methylated amorphous SiO2 (a model of SiOCH), with 2.8 Si-CH3 and 1.4 OH per nm², reaction O-H* + Ru(EtCp)(dmpd) → O-Ru(EtCp)* + Hdmpd (Ru(EtCp)(dmpd) = (2,4-dimethylpentadienyl)(ethylcyclopentadienyl)ruthenium) at a full inhibitor layer of butylphosphonic acid (bound by BuPO3H2 + OH* → PC4H10O3* + H2O; 0.7 per nm²), 1.45 nm² cell, gas at 10 Pa by transition-state theory on r2SCAN+rVV10 (remark: not checked against measurements; from a constrained structure, not a true saddle; one patch of a glass that a learned potential made; the slab may have a lower form; the top may be a constrained point on the way into the layer; with estimated vibrations) → lg(r_net / s⁻¹) per site, competing pathways excluded, T = 150 °C -17.9, lg(r_net / s⁻¹) per site, competing pathways excluded, T = 250 °C -14.7, lg(r_net / s⁻¹) per site, competing pathways excluded, T = 350 °C -12.5
bare amorphous Al2O3, reaction MoOCl4 → MoOCl3* + Cl*, 1.11 nm² cell, gas at 10 Pa by transition-state theory on rev-vdW-DF2//r2SCAN+rVV10 (remark: this method missed its lab check on sticking probabilities; one patch of a glass that a learned potential made; the adsorbed molecule has a nearly broken bond) → lg(r_net / s⁻¹) per site, competing pathways excluded, T = 150 °C 3.2, lg(r_net / s⁻¹) per site, competing pathways excluded, T = 250 °C 4.1, lg(r_net / s⁻¹) per site, competing pathways excluded, T = 350 °C 4.1, lg(r_net / s⁻¹) per site, competing pathways excluded, T = 450 °C 4.1
amorphous Si3N4 surface with 4.3 NH2 nm⁻² and 4.3 NH nm⁻², reaction [C2H3O2]* + Mo(PhEt)2 → [C2H3O2]Mo(PhEt)* + PhEt (Mo(PhEt)2 = bis(ethylbenzene)molybdenum) at a full inhibitor layer of acetic acid (bound by AcOH + NH2* → C2H3O2* + NH3; 4.3 per nm²), less one molecule per cell,, 1.16 nm² cell, gas at 10 Pa by transition-state theory on optB88-vdW//r2SCAN+rVV10 (remark: not checked against measurements; from a constrained structure, not a true saddle; its edge-sharing tetrahedra may be unusually reactive; one patch of a glass that a learned potential made; the constraint may raise the top; the slab has a lower form; with estimated vibrations) → lg(r_net / s⁻¹) per site, competing pathways excluded, T = 150 °C -10.1, lg(r_net / s⁻¹) per site, competing pathways excluded, T = 250 °C -8.3, lg(r_net / s⁻¹) per site, competing pathways excluded, T = 350 °C -7.5
clean (110) surface of tungsten, reaction MoF6 → MoF5* + F* at a full inhibitor layer of trimethoxy(propyl)silane (bound by Si(nPr)(OMe)3 → SiC5H13O2* + CH2O* + ½ H2; 2.0 per nm²), 1.48 nm² cell, gas at 10 Pa by transition-state theory on rev-vdW-DF2//r2SCAN+rVV10 (remark: not checked against measurements; from a constrained structure, not a true saddle; the adsorbed precursor is ionized, so this holds only at about one per cell; the inhibitors move aside, over an unknown barrier; the product can fall back, so it assumes a further step that takes 1 s; with estimated vibrations) → lg(r_net / s⁻¹) per site, competing pathways excluded, T = 250 °C 2.2, lg(r_net / s⁻¹) per site, competing pathways excluded, T = 400 °C 1.4, lg(r_net / s⁻¹) per site, competing pathways excluded, T = 550 °C 0.4
a-HfO2 (6.7 OH/nm²), reaction O-H* + HfCl4 → O-HfCl3* + HCl at a full inhibitor layer of hexanethiol (bound by HexSH + OH* → C6H13S* + H2O; 4.2 per nm²), 1.19 nm² cell, gas at 10 Pa by transition-state theory on HSE06-D3(BJ)//r2SCAN+rVV10 (remark: not checked against measurements; from a constrained structure, not a true saddle; one patch of a glass that a learned potential made; the separated products may be too high; the true top may be higher; with estimated vibrations) → lg(r_net / s⁻¹) per site, competing pathways excluded, T = 150 °C -1.7, lg(r_net / s⁻¹) per site, competing pathways excluded, T = 250 °C -1.5, lg(r_net / s⁻¹) per site, competing pathways excluded, T = 350 °C -1.5
bare Mo(110), reaction Hf(OtBu)4 → C16H35HfO4* + H* (by C-H scission; Hf(OtBu)4 = tetrakis(tert-butoxo)hafnium), 1.54 nm² cell, gas at 10 Pa by transition-state theory on rev-vdW-DF2//r2SCAN+rVV10 (remark: this method missed its lab check on sticking probabilities; with estimated vibrations) → lg(r_net / s⁻¹) per site, competing pathways excluded, T = 150 °C 4.1, lg(r_net / s⁻¹) per site, competing pathways excluded, T = 250 °C 4.0, lg(r_net / s⁻¹) per site, competing pathways excluded, T = 350 °C 4.0, lg(r_net / s⁻¹) per site, competing pathways excluded, T = 450 °C 4.0
amorphous Ta2O5 with 4.7 OH per nm², reaction [C2H3O2]* + HfCl4 → Cl* + [C2H3O2]HfCl3* at a full inhibitor layer of acetic acid (bound by AcOH + OH* → C2H3O2* + H2O; 3.9 per nm²), less one molecule per cell,, 1.27 nm² cell, gas at 10 Pa by transition-state theory on rev-vdW-DF2//r2SCAN+rVV10 (remark: not checked against measurements; from a constrained structure, not a true saddle; in the adsorbed product the ligand only bridges to the surface; one patch of a glass that a learned potential made; the product can fall back, so it assumes a further step that takes 1 s; the slab has a lower form; with estimated vibrations) → lg(r_net / s⁻¹) per site, competing pathways excluded, T = 150 °C 0.0, lg(r_net / s⁻¹) per site, competing pathways excluded, T = 250 °C 0.0, lg(r_net / s⁻¹) per site, competing pathways excluded, T = 350 °C -0.1
clean TiN (100) facet, reaction [CH3S]* + MoCl5 → Cl* + [CH3S]MoCl4 at a full inhibitor layer of methanethiol (bound by MeSH → CH3S* + ½ H2; 6.2 per nm²), 1.78 nm² cell, gas at 10 Pa by transition-state theory on rev-vdW-DF2//r2SCAN+rVV10 (remark: not checked against measurements; from a constrained structure, not a true saddle; its electronic state is in doubt; other bonds change too; the adsorbed precursor is ionized, so this holds only at about one per cell; with estimated vibrations) → lg(r_net / s⁻¹) per site, competing pathways excluded, T = 250 °C -2.0, lg(r_net / s⁻¹) per site, competing pathways excluded, T = 400 °C -2.0, lg(r_net / s⁻¹) per site, competing pathways excluded, T = 550 °C -1.9
bare Cu(111), reaction Ru(EtCp)(NC4H4) → C11H12NRu* + H* (by C-H scission; Ru(EtCp)(NC4H4) = (ethylcyclopentadienyl)(pyrrolyl)ruthenium), 0.88 nm² cell, gas at 10 Pa by transition-state theory on r2SCAN+rVV10 (remark: this method missed its lab check on sticking probabilities; a lower, reacted state exists; assumes that the H is carried off; crowded by its periodic images; with estimated vibrations) → lg(r_net / s⁻¹) per site, competing pathways excluded, T = 150 °C -2.7, lg(r_net / s⁻¹) per site, competing pathways excluded, T = 250 °C 0.4, lg(r_net / s⁻¹) per site, competing pathways excluded, T = 350 °C 0.9, lg(r_net / s⁻¹) per site, competing pathways excluded, T = 450 °C 0.8
clean (0001) surface of ruthenium, reaction Ru(tmm)(CO)3 → Ru(tmm)(CO)2* + CO* (Ru(tmm)(CO)3 = tricarbonyl(trimethylenemethane)ruthenium) at a full inhibitor layer of acetic acid (bound by AcOH → C2H3O2* + ½ H2; 7.6 per nm²), 1.57 nm² cell, gas at 10 Pa by transition-state theory on r2SCAN+rVV10 (remark: not checked against measurements; a surface atom is drawn up, over an unknown barrier; from a constrained structure, not a true saddle; its electronic state is in doubt; other bonds change too; the final products' energy is unknown; with estimated vibrations) → lg(r_net / s⁻¹) per site, competing pathways excluded, T = 150 °C -69.0, lg(r_net / s⁻¹) per site, competing pathways excluded, T = 250 °C -56.1, lg(r_net / s⁻¹) per site, competing pathways excluded, T = 350 °C -47.2